Simulation summary

trigonal CaBePH (P3m1) by DFT-LDA -> mean electron effective mass 0.73 m_e
orthorhombic MgCd₂Zn₂O₅ (Imm2) by DFT (PBEsol) -> mean electron effective mass 0.12 m_e
rhombohedral Al₃ScO₆ (R3̄) by DFT-LDA -> mean electron effective mass 0.47 m_e
cubic RbNa₂P (Fm3̄m) by DFT-LDA -> mean electron effective mass 0.09 m_e
monoclinic Mg₂Cd₂HgSeTe₄ (Cm) by DFT-LDA -> mean electron effective mass 0.07 m_e
monoclinic Sn₂Pt₂S₇Te (Cm) by r2SCAN meta-GGA -> mean electron effective mass 0.41 m_e
CsNa2CuO2 (I4/mmm) by r2SCAN meta-GGA -> mean electron effective mass 0.55 m_e
rhombohedral LiLuSi₂O₆ (R3̄) by WC -> mean electron effective mass 0.56 m_e